DFT results

| Crystal | Symmetry | Method | Result | observed |
|---|---|---|---|---|
| Sr6Mg23 | Fm-3m | r2SCAN | mass density 2.18 g/cm^3; energy relative to the most stable decomposition products -4 meV atom⁻¹; cohesive energy (E$_{coh}$) 1.81 eV/atom; electronic density of states at the Fermi level N(E$_{F}$) 0.64 per eV per atom | - |
| Gd3GaN | Pm-3m | r2SCAN | mass density 8.33 g/cm^3; energy relative to the most stable decomposition products -8 meV atom⁻¹; cohesive energy (E$_{coh}$) 4.95 eV/atom; electronic density of states at the Fermi level N(E$_{F}$) 0.31 per eV per atom | - |
| Al3CuSm | I4mm, no. 107 | r2SCAN | mass density 5.30 g/cm^3; energy relative to the most stable decomposition products -21 meV atom⁻¹; electronic density of states at the Fermi level N(E$_{F}$) 0.24 per eV per atom | - |
| SnSc$_{2}$N | P6$_{3}$/mmc, No. 194 | r2SCAN | mass density 5.46 g/cm^3; energy relative to the most stable decomposition products 30 meV atom⁻¹; cohesive energy (E$_{coh}$) 5.43 eV/atom; electronic density of states at the Fermi level N(E$_{F}$) 0.29 per eV per atom | - |
| Mn$_{3}$Ge$_{5}$Br$_{16}$ | Cm, No. 8 | r2SCAN | mass density 3.96 g/cm^3; energy relative to the most stable decomposition products 28 meV atom⁻¹; cohesive energy (E$_{coh}$) 2.91 eV/atom | - |
| Ga$_{3}$SiCN$_{3}$ | Pm, No. 6 | r2SCAN | mass density 5.39 g/cm^3; energy relative to the most stable decomposition products 192 meV atom⁻¹; cohesive energy (E$_{coh}$) 4.83 eV/atom | - |
| BaRhSn | P4/nmm | r2SCAN | mass density 6.79 g/cm^3; energy relative to the most stable decomposition products 32 meV atom⁻¹; cohesive energy (E$_{coh}$) 4.22 eV/atom; electronic density of states at the Fermi level N(E$_{F}$) 0.93 per eV per atom | - |
| MnN$_{2}$O$_{6}$ | Pa$\bar{3}$, No. 205 | r2SCAN | mass density 2.65 g/cm^3; energy relative to the most stable decomposition products 101 meV atom⁻¹; cohesive energy (E$_{coh}$) 4.00 eV/atom | MnN2O6 (phase not stated): density = 2.2 g/cm³ |
| YCsI$_{4}$ | C2/c, No. 15 | r²SCAN+rVV10 | mass density 3.52 g/cm^3; energy relative to the most stable decomposition products 67 meV atom⁻¹; cohesive energy (E$_{coh}$) 3.44 eV/atom | - |
| PbCe2C2 | C2/c, no. 15 | r2SCAN | mass density 7.74 g/cm^3; energy relative to the most stable decomposition products -11 meV atom⁻¹; cohesive energy (E$_{coh}$) 5.67 eV/atom; electronic density of states at the Fermi level N(E$_{F}$) 0.87 per eV per atom | - |
| Ta$_{2}$ZrC$_{3}$ | P$\bar{3}$m1, No. 164 | r2SCAN | mass density 11.59 g/cm^3; energy relative to the most stable decomposition products -1 meV atom⁻¹; cohesive energy (E$_{coh}$) 8.24 eV/atom; electronic density of states at the Fermi level N(E$_{F}$) 0.26 per eV per atom | - |
| trirutile Ta$_{2}$CoO$_{6}$ | - | r²SCAN+U | mass density 8.31 g/cm^3; energy relative to the most stable decomposition products -42 meV atom⁻¹ | - |
| PtSr$_{2}$As$_{2}$ | C2/m, No. 12 | r2SCAN | mass density 6.68 g/cm^3; energy relative to the most stable decomposition products 46 meV atom⁻¹; cohesive energy (E$_{coh}$) 4.17 eV/atom; electronic density of states at the Fermi level N(E$_{F}$) 0.34 per eV per atom | - |
| BaB6 | Pm-3m | r2SCAN | mass density 4.32 g/cm^3; energy relative to the most stable decomposition products -503 meV atom⁻¹; cohesive energy (E$_{coh}$) 6.10 eV/atom; electronic density of states at the Fermi level N(E$_{F}$) 0.01 per eV per atom | density = 4.36 g/cm³ (cubic, 289 K) |
| BN | P6$_{3}$/mmc, No. 194 | r²SCAN+rVV10 | mass density 2.17 g/cm^3; energy relative to the most stable decomposition products 14 meV atom⁻¹; cohesive energy (E$_{coh}$) 6.94 eV/atom | density = 2.27 g/cm³ (hexagonal, theoretical density), cohesive energy = 6.6 eV per atom (hexagonal) |
| AlI$_{3}$Cl$_{6}$ | P$\bar{1}$, No. 2 | r2SCAN | mass density 2.51 g/cm^3; energy relative to the most stable decomposition products 14 meV atom⁻¹; cohesive energy (E$_{coh}$) 2.35 eV/atom | - |